Computed values

With PET-OMat-S (machine-learned potential), we obtain for CdSb2 [Pna21] a polycrystalline shear modulus in the Voigt-Reuss-Hill approximation of 14.26 GPa, a Young's modulus (Voigt–Reuss–Hill average) of 36.95 GPa, a maximum phonon frequency at Γ (simulation cell) of 167.9 cm⁻¹, an isotropic Poisson ratio (VRH) of 0.296, a polycrystalline P-wave velocity of 3.058 km s⁻¹ and a transverse wave speed c$_{T}$ in a polycrystalline solid of 1.647 km s⁻¹.
Calculations on TiAuB [Cmcm] with PET-OMAD-S (machine-learned potential) yield a polycrystalline shear modulus in the Voigt-Reuss-Hill approximation of 106.0 GPa, a Young's modulus (Voigt–Reuss–Hill average) of 268.2 GPa, an isotropic Poisson ratio (VRH) of 0.265, a polycrystalline P-wave velocity of 5.372 km s⁻¹, a transverse wave speed c$_{T}$ in a polycrystalline solid of 3.037 km s⁻¹ and a Debye characteristic temperature from elastic data of 435.5 K.
With PET-MAD-S 1.6+D3(BJ) (machine-learned potential), we obtain for ScGa2AlN4 [I-4] a polycrystalline shear modulus in the Voigt-Reuss-Hill approximation of 86.19 GPa, a Young's modulus (Voigt–Reuss–Hill average) of 223.5 GPa, a C11 of 250.8 GPa, a C12 of 147.5 GPa, a C13 of 151.6 GPa and a C33 of 244.0 GPa.
Calculations on Hf$_{6}$NiGe$_{2}$ [P-62m] with PET-OMat-S (machine-learned potential) yield a polycrystalline shear modulus in the Voigt-Reuss-Hill approximation of 62.31 GPa, a Young's modulus (Voigt–Reuss–Hill average) of 160.6 GPa, a C11 of 213.1 GPa, a C12 of 84.77 GPa, a C13 of 97.54 GPa and a C33 of 161.5 GPa.
With PET-OMAD-S (machine-learned potential), we obtain for Pt$_{2}$AuCu [P4mm] a polycrystalline shear modulus in the Voigt-Reuss-Hill approximation of 55.32 GPa, a Young's modulus (Voigt–Reuss–Hill average) of 152.3 GPa, a C11 of 326.6 GPa, a C12 of 137.5 GPa, a C13 of 173.5 GPa and a C33 of 241.5 GPa.
With GGA-PBEsol, we obtain for Mg$_{4}$AgPt$_{3}$Sb$_{4}$ [P-43m] a polycrystalline shear modulus in the Voigt-Reuss-Hill approximation of 36.11 GPa, a Young's modulus (Voigt–Reuss–Hill average) of 95.54 GPa, a maximum phonon frequency at Γ (simulation cell) of 249.6 cm⁻¹, an isotropic Poisson ratio (VRH) of 0.323, a polycrystalline P-wave velocity of 4.056 km s⁻¹ and a transverse wave speed c$_{T}$ in a polycrystalline solid of 2.074 km s⁻¹.
With SevenNet-0 (machine-learned potential), we obtain for Sr$_{3}$CaCl$_{8}$ [I4/mmm] a polycrystalline shear modulus in the Voigt-Reuss-Hill approximation of 13.20 GPa, a Young's modulus (Voigt–Reuss–Hill average) of 35.34 GPa, a C11 of 73.17 GPa, a C12 of 19.18 GPa, a C13 of 17.86 GPa and a C33 of 72.25 GPa.
Calculations on KGaSi [P6$_{3}$/mmc] with PET-MAD-S 1.6+D3(BJ) (machine-learned potential) yield a polycrystalline shear modulus in the Voigt-Reuss-Hill approximation of 30.28 GPa, a Young's modulus (Voigt–Reuss–Hill average) of 71.77 GPa, a C11 of 120.5 GPa, a C12 of 29.12 GPa, a C13 of 8.08 GPa and a C33 of 49.56 GPa.